Compound  Space group  Case  expt.  Method  Remark  Result
BaPbCu₂Te₄  Imma, orthorhombic  -  -  r2SCAN+SOC  doubtful: it includes the strain energy of another functional's geometry  energy of mixing from BaCuTe2 and PbCuTe2 in the P4/nmm structure -7.421 meV/atom
SrTeF6  C2/m  (100) surface, 13.4 Å film  -  HSE06  -  electron affinity 2.3 eV
Ba₃Ga₄Si₂  C2/m, monoclinic  (110)-oriented surface, 4.0 Å film  -  PET-OMat-S (machine-learned potential)  -  surface energy 0.6 J/m2
La₂Te₃MoO₁₂  Pnma, orthorhombic  -  -  HSE06  -  calculated widest gap near the Fermi level 4.920 eV; calculated gap between filled and empty levels 4.920 eV
MgZn₅SeTe₅  P1, triclinic  Hg substitutional on Zn (site 1 of 5), 1 in 10  -  HSE06  -  calculated widest gap near the Fermi level 1.919 eV; calculated gap between filled and empty levels 1.919 eV
La₁₂AlSn₃  P4/mmm, tetragonal  neutral Ne interstitial defect, 32-atom cell  -  r2SCAN  -  largest shift of a host atom 1.089 Å
Au₆Ag₂In  C2/m, monoclinic  (001)-oriented surface, 8.2 Å film  -  LDA  -  density of states within about 0.2 eV of the Fermi level 0.324 states/eV per atom
CoPtAl₂  P4/mmm, tetragonal  -  -  PBEsol  -  volume 13 Å³/atom
cubic diamond (C)  -  (111)-oriented surface, 6.2 Å film, hydrogen-capped  -  optB88-vdW  -  ionization energy 4.1 eV
NbOI₃  C2, monoclinic  Br substitutional on I (site 3 of 3), 8.33% Br  -  HSE06  -  calculated widest gap near the Fermi level 1.572 eV; calculated gap between filled and empty levels 1.572 eV
Ti₂Ru₃Al  P4/mmm, tetragonal  (101)-oriented surface, 8.6 Å film  -  N12  -  density of states within about 0.2 eV of the Fermi level 0.482 states/eV per atom
RbPt₂S₃  R3̄m, rhombohedral  -  -  PBEsol  -  energy of formation -0.7 eV/atom
BaCF  C2/m  (010) surface, 6.5 Å film  -  PBEsol+D3  -  calculated band gap 3.1 eV
Zr₆FeSi₂  P31m, trigonal  In substitutional on Si, 1 in 6  -  HSE06  doubtful: the cells may differ in a second way, such as a distortion that only some of them made, so their differences needn't come from the stated change  substitution energy 1.0 eV
In₄GaAs₄Sb  Imm2, orthorhombic  (100)-oriented surface, 8.6 Å film  -  r2SCAN  -  surface energy 0.5 J/m2
SrAuAs  I41md  (100) surface, 8.8 Å film  -  r2SCAN  -  mean distance to the nearest neighbour 2.718 Å; distance between the film's outermost nuclei 7.073 Å; shortest distance between two atoms 2.418 Å
SrCu₃  R3̄m, rhombohedral  -  -  vdW-DF-cx  -  density of states within about 0.2 eV of the Fermi level 0.396 states/eV per atom; mean Fermi velocity 6.658 10⁵ m/s
Ca₂LaNi  P4mm, tetragonal  (110)-oriented surface, 10.0 Å film  -  MACE-MPA-0 (machine-learned potential)  -  surface energy 0.5 J/m2
TiV₃  P4/nmm, tetragonal  (100)-oriented surface, 4.5 Å film  -  r2SCAN+rVV10  -  density of states within about 0.2 eV of the Fermi level 1.155 states/eV per atom
CaMgScIn  F4̄3m, cubic  Li substitutional on Mg, 1 in 8  -  r2SCAN+SOC  doubtful: it includes the strain energy of another functional's geometry  substitution energy 0.0 eV
GeS2  I-42d  Ti substituting for Ge, 1 in 10  undoped GeS2 (phase not stated): band gap 3.4 eV  evGW0@r2SCAN  -  calculated widest gap near the Fermi level 3.789 eV; calculated gap between filled and empty levels 3.789 eV
NbMo₄  Fmmm, orthorhombic  (010)-oriented surface, 6.7 Å film  -  HISS  -  density of states within about 0.2 eV of the Fermi level 0.657 states/eV per atom
Ti₃Ta₃C₄Si₂  P3̄m1, trigonal  neutral N interstitial defect, 48-atom cell  -  r2SCAN  -  largest shift of a host atom 0.111 Å
stannite Cu2HgSiTe4  I-42m  Ru substituting for Si, 1 in 5  -  vdW-DF  -  substitution energy 1.2 eV